elementary step CH₃CH₂OH* ⟶ CH₃CH₂O* + H* on a Ru(0001) surface precovered with hexafluoroacetylacetonate at 1.3 nm⁻², 1.59 nm² cell, hfac: hexafluoroacetylacetonate by RPBE//rev-vdW-DF2 (remark: the barrier may be too high, as the path starts above the reactants' lowest state; any barrier to entering the layer is left out) => energy of the transition state relative to the gas-phase reactant 0.95 eV